Calculated properties

a-SiO₂ slab with 4.1 surface OH per nm², reaction O-[C4H12NSi]* + HfCl4 → O-HfCl3* + [C4H12NSi]Cl at a full inhibitor layer of bis(dimethylamino)dimethylsilane (bound by SiMe2(NMe2)2 + H* → SiC4H12N* + C2H7N; 2.1 per nm²), less one molecule per cell,, 1.45 nm² supercell, gas pressure 10 Pa / transition-state theory on optB88-vdW//r2SCAN+rVV10 (remark: not checked against measurements; one patch of a glass that a learned potential made; the reference layer relaxed to a lower form; the slab has a lower form; with estimated vibrations) / log10 of the rate constant of the reaction from the adsorbed state in s⁻¹ (250 °C): -2.8
a-HfO₂ slab with 6.7 surface OH per nm², reaction [I]* + Hf(NMe2)4 → NMe2* + [I]Hf(NMe2)3 (Hf(NMe2)4 = tetrakis(dimethylamido)hafnium) at a full inhibitor layer of iodoethane (bound by EtI → C2H5* + I*; 1.7 per nm²), less one molecule per cell,, 1.19 nm² supercell, gas pressure 10 Pa / transition-state theory on optB88-vdW//r2SCAN+rVV10 (remark: not checked against measurements; from a constrained structure, not a true saddle; one patch of a glass that a learned potential made; the constraint may raise the top; with estimated vibrations) / log10 of the rate constant of the reaction from the adsorbed state in s⁻¹ (250 °C): 0.9